Ag3RhCl8 (space group C222) by HSE06 -> largest sphere-integrated Ag moment magnitude 0.39 μB, largest sphere-integrated Cl moment magnitude 0.16 μB